Within hybrid DFT (HSE06), ordered Sn0.125Si0.375Ge0.5 in P-43m is found to have a theoretical band gap of 0.7 eV.
Within HSEsol, the (100) surface of titanium orthosilicate (TiSiO4) in Cmmm (9.4 Å thick layer) is found to have a theoretical band gap of 2.2 eV.